r²SCAN+U predicts that LaMnO<sub>3</sub> (lanthanum manganite) (P6<sub>3</sub>/mmc) has a main component V<sub>zz</sub> of the EFG tensor at La of 14.1 ×10²¹ V/m², an asymmetry parameter of the electric field gradient at La of 0.00, a La quadrupolar coupling constant C<sub>Q</sub> (absolute value) of 70.1 MHz, a highest La NQR frequency of 15.0 MHz, a main component V<sub>zz</sub> of the EFG tensor at Mn of -7.21 ×10²¹ V/m² and an asymmetry parameter of the electric field gradient at Mn of 0.00.